Computed values

crystal, symmetry, method, bulk elastic modulus [GPa]
Ga5InP5As, P3m1, DFT-PBEsol, 78